Calculated properties

* calcium diffusion along the Σ5 (310)[001] symmetric tilt grain boundary in fcc rhodium: r²SCAN (remark: this method missed its lab check) energy of the substitutional Ca above the most stable state of Ca there 0.00 eV, energy of the pair of substitutional Ca and a vacancy on Rh sites above the most stable state of Ca there 0.64 eV, energy of the Ca interstitial or interstitialcy above the most stable state of Ca there 0.88 eV